DFT results

At the ωB97X-D3(BJ) level, gaseous WI⁺ (quintet, cation of: tungsten monoiodide) shows a W–I distance of 2.469 Å.